Computed values

According to PBE, the (11-20) surface of ordered Cd0.5Hg0.5Se0.5Te0.5 (space group P3m1) (slab thickness = 6.7 Å) has a calculated smallest direct gap of 1.363 eV.
At the PBEsol level, the (0001) surface of SnO2 (space group P3221) (6.3 Å film) shows a calculated smallest direct gap of 1.442 eV. In the lab, bulk SnO2 (P42/mnm) shows a band gap of 3.6 eV (bulk).
According to PBE, ordered Cd0.25Hg0.25Zn0.5S (space group P3m1) has a calculated smallest direct gap of 0.619 eV.
At the LDA level, the (11-20) surface of ordered Cd0.5Hg0.5S0.5Se0.5 (space group R3m) (slab thickness = 4.2 Å) shows a calculated smallest direct gap of 1.456 eV.